{"formula": "orthorhombic Ni3Cu3Sn2", "sg": "Pmmm", "case": "neutral Ni monovacancy (next to 6 Cu, 2 Ni and 4 Sn), 32-atom cell", "xc": "r2SCAN+rVV10", "N(E) within ~0.4 eV of E_F [states/eV per atom]": 0.478}
{"formula": "orthorhombic TiIr2Al8", "sg": "Immm", "case": "Al-site Pb (next to 7 Al, 3 Ir and 1 Ti), 4.17% Pb", "xc": "r²SCAN", "remark": "doubtful: the average over energy may be far from the value at the Fermi level itself, and can even change the other way", "N(E) within ~0.4 eV of E_F [states/eV per atom]": 0.275}
{"formula": "Sr2Ag3AlSn4", "sg": "P-4m2", "case": "neutral Ag-on-Sn antisite (site 1 of 3), 30-atom cell", "xc": "GGA-PBEsol", "N(E) within ~0.4 eV of E_F [states/eV per atom]": 0.306}
{"formula": "Ba2Pd6BSb", "sg": "C2/m", "case": "neutral B-on-Pd antisite, 30-atom cell", "xc": "HSE", "N(E) within ~0.4 eV of E_F [states/eV per atom]": 0.349}
{"formula": "orthorhombic V5W3", "sg": "Cmmm", "xc": "rVV10", "N(E) within ~0.4 eV of E_F [states/eV per atom]": 1.196}
{"formula": "orthorhombic Cr2Ir3B5", "sg": "Imm2", "case": "neutral Ir on the Cr site, 50-atom cell", "xc": "LDA", "N(E) within ~0.4 eV of E_F [states/eV per atom]": 0.498}
{"formula": "CoNi7", "sg": "P-6m2", "case": "Al substituting for Ni (site 1 of 3), 1 in 21", "xc": "HSE", "N(E) within ~0.4 eV of E_F [states/eV per atom]": 0.284, "spin polarisation of the electronic states near the Fermi level [%]": -29.01, "total spin moment per cell [Bohr magnetons]": 21.43, "maximum local spin moment [Bohr magnetons]": 2.266}
{"formula": "orthorhombic ZrIrGa2", "sg": "Cmcm", "case": "neutral Ga on the Ir site, 32-atom cell", "xc": "r2SCAN+SOC", "N(E) within ~0.4 eV of E_F [states/eV per atom]": 0.296}
{"formula": "WMoSi4C6", "sg": "P3m1", "case": "neutral C vacancy (site 2 of 6), 48-atom cell", "xc": "r2SCAN+SOC", "N(E) within ~0.4 eV of E_F [states/eV per atom]": 0.309}
{"formula": "tetragonal LaPdGa2Al4", "sg": "P4/mmm", "case": "neutral Ga on the Al site, 32-atom cell", "xc": "TASK", "N(E) within ~0.4 eV of E_F [states/eV per atom]": 0.196}
{"formula": "cubic Fe2Al3Si", "sg": "Fd-3m", "case": "Si-site Ge, 1 in 4", "xc": "AM05", "N(E) within ~0.4 eV of E_F [states/eV per atom]": 0.603}
{"formula": "monoclinic NbVSb4", "sg": "Cm", "case": "Nb-site Ti, 1 in 6", "xc": "r²SCAN", "N(E) within ~0.4 eV of E_F [states/eV per atom]": 0.350}
{"formula": "AuAgCu2", "sg": "Pmmm", "case": "neutral Cu vacancy, 32-atom cell", "xc": "GGA-PBEsol", "N(E) within ~0.4 eV of E_F [states/eV per atom]": 0.275}
{"formula": "orthorhombic Hf6Zr2CN7", "sg": "Pmmm", "xc": "GGA-PBEsol", "N(E) within ~0.4 eV of E_F [states/eV per atom]": 0.275}
{"formula": "tetragonal MnCo2Si", "sg": "P4/mmm", "case": "neutral Mn monovacancy, 32-atom cell", "xc": "GGA-PBEsol", "N(E) within ~0.4 eV of E_F [states/eV per atom]": 0.510, "total spin moment per cell [Bohr magnetons]": 33.05, "maximum local spin moment [Bohr magnetons]": 2.830}
{"formula": "monoclinic Zr3Ir", "sg": "C2", "xc": "vdW-DF3-opt2", "N(E) within ~0.4 eV of E_F [states/eV per atom]": 1.175}